Calculated properties

DFT-r2SCAN gives Hf on Al's site next to interstitial H in alpha-Al2O3 (R-3c) (charge -1, C1 but nearly C3 symmetry, local vibrational mode: the highest of 3, mainly a stretch of Hf-H) a Δω_harm (H→D at the defect) of -683.4 cm-1 and a harmonic isotopic frequency ratio ω_H/ωD (D substituted for the H atom of the defect) of 1.406.
DFT-r2SCAN predicts that an O self-interstitial adjacent to interstitial H in α-quartz silica (charge 0, C1 symmetry, local vibrational mode: the highest of 2, mainly a stretch of O-H) has a Δω_harm (H→D at the defect) of -960.6 cm-1, a harmonic isotopic frequency ratio ω_H/ωD (D substituted for the H atom of the defect) of 1.372 and a change in harmonic vibrational frequency upon ¹⁸O labeling of the ¹⁶O atom of the defect of -11.9 cm-1.